DFT results

rhombohedral Mg2Zn3Se4Te [R3m], -3.6% axial strain along [1-100] at fixed cross-section; SevenNet-l3i5 (machine-learned potential) (remark: without LO-TO splitting); highest Γ-point phonon frequency 312 cm^-1